Computed values

Crystal & Case & Theory & Remark & Result \\
\hline
antipolar Pbca ZrO$_{2}$ (011) slab in vacuum (8 cation layers) & indexing cell 10.1 Å × 5.3 Å × 5.1 Å, H$_{2}$O uptake of 6 per 74 Å² per side & one-shot HSE06 on r2SCAN+rVV10 orbitals and geometries & not checked against measurements; sensitive to the arrangement of H & ionization potential change ΔI compared with the bare slab (bulk valence band top to vacuum level, both faces averaged) -0.84 eV \\
O interstitial in amorphous In-Zn-O (In:Zn = 5:1) & at a site where it rests at charge 0 as a peroxide ion, with O bonded to In at 2.31 Å, In at 2.36 Å, In at 2.42 Å, and O bonded to Zn at 2.06 Å, In at 2.20 Å, In at 2.39 Å, Fermi level at the conduction band minimum, against ½O2 & HSE & a learned potential made the glass; not checked against measurements, and a related check on crystals missed; one site in one model & formation energy of the defect in the 0 charge state 0.45 eV; formation energy of the defect in the -2 charge state -0.17 eV \\